Calculated properties

Ti2AlN in P63/mmc, dilute Mn solute; r2SCAN (remark: it replaces Al; with a chemical potential of -0.78 eV for the replaced atom); heat of solution with respect to the pure elemental solute: 0.22 eV
Co-Fe-Al compound Co₂FeAl in Fm-3m, #225, isolated Ir solute atom; r2SCAN (remark: it replaces Co; with a chemical potential of -0.45 eV for the replaced atom); heat of solution with respect to the pure elemental solute: -1.05 eV
pyrite-type platinum dibismuthide, isolated Mn solute atom; r²SCAN+rVV10 (remark: it replaces Pt; with a chemical potential of -0.8 eV for the replaced atom); heat of solution with respect to the pure elemental solute: 0.39 eV
ruthenium aluminum boride (Ru₄Al₃B₂) in P4/mmm, #123, isolated Bi solute atom; r2SCAN (remark: it replaces Al; with a chemical potential of -1.45 eV for the replaced atom); heat of solution with respect to the pure elemental solute: 2.51 eV
NbS in P-6m2, dilute Mn solute; r2SCAN (remark: it replaces Nb; with a chemical potential of -0.09 eV for the replaced atom); heat of solution with respect to the pure elemental solute: 0.32 eV
YB₁₂ (yttrium dodecaboride) in Fm-3m, #225, dilute O_B center; r2SCAN (remark: with a chemical potential of -0.02 eV for the replaced atom); heat of solution with respect to the pure elemental solute: 0.61 eV
scandium indium oxide (Sc₆In₂O) in Fm-3m, #225, isolated Al solute atom; r2SCAN (remark: it replaces In; with a chemical potential of -1.53 eV for the replaced atom); heat of solution with respect to the pure elemental solute: -1.16 eV
tetragonal iron hemiboride in I4/mcm, #140, isolated Cu solute atom; r2SCAN (remark: it replaces Fe; with a chemical potential of -0.19 eV for the replaced atom); heat of solution with respect to the pure elemental solute: 0.69 eV
Ti-In compound Ti₂In₅ in P4/mbm, #127, isolated Si solute atom; r2SCAN (remark: it replaces In; with a chemical potential of -0.24 eV for the replaced atom); heat of solution with respect to the pure elemental solute: -0.06 eV
Ni3Ti-type TiPd₃, isolated Cu solute atom; r2SCAN (remark: it replaces Ti; with a chemical potential of -2.16 eV for the replaced atom); heat of solution with respect to the pure elemental solute: -0.57 eV
WGe₂ (tungsten digermanide) in I4/mmm, #139, isolated Ga solute atom; r2SCAN (remark: it replaces Ge; with a chemical potential of 0.0 eV for the replaced atom); heat of solution with respect to the pure elemental solute: -0.37 eV
orthorhombic palladium monogermanide, isolated Ti solute atom; r2SCAN (remark: it replaces Pd; with a chemical potential of -0.84 eV for the replaced atom); heat of solution with respect to the pure elemental solute: -0.52 eV